Computed values

When an O atom (bonded to 2 Ga and 1 Zn; 3.88 Å from the defect) at interstitial H (charge -1; as H on metal; nearest metals Ga at 1.5 Å, Zn at 2.7 Å, Ga at 2.8 Å, Ga at 3.0 Å and In at 3.0 Å) in a-InGaZnO4 (low density, 5.24 g/cc) is calculated with LAK on r2SCAN geometries (remark: such values missed their lab check; a learned potential made the glass; usually not the lowest form at this charge), the C_Q(¹⁷O) is 4.65 MHz.
We ran transition-state theory on rev-vdW-DF2//r2SCAN+rVV10 on HfCl4 adsorbed on a full inhibitor layer of aniline (bound by aniline → C6H6N* + ½ H2; 1.9 per nm²) on Ru(0001) (clean surface) (1.57 nm² cell) (remark: not checked against measurements; with estimated vibrations) and found that its Arrhenius parameter Ea of molecular desorption at 250 °C is 2.75 eV, its base-10 logarithm of the rate constant for desorption of the intact molecule in s⁻¹ at 150 °C is -15.2, its base-10 logarithm of the rate constant for desorption of the intact molecule in s⁻¹ at 250 °C is -8.9 and its base-10 logarithm of the rate constant for desorption of the intact molecule in s⁻¹ at 350 °C is -4.7.